DFT results

When Ta2NbVN4 in P-6m2 is calculated with GGA-PBEsol, the Voigt–Reuss–Hill shear modulus is 246.2 GPa, the E_VRH is 597.6 GPa, the stiffness matrix element C11 is 639.9 GPa, the stiffness matrix element C12 is 205.1 GPa, the stiffness matrix element C13 is 150.4 GPa and the stiffness matrix element C33 is 855.4 GPa.
We ran HSE on a NbAu2(10-10) slab in P6/mmm (thickness t = 12.0 Å) and found that its E_vac − EF is 5.3 eV.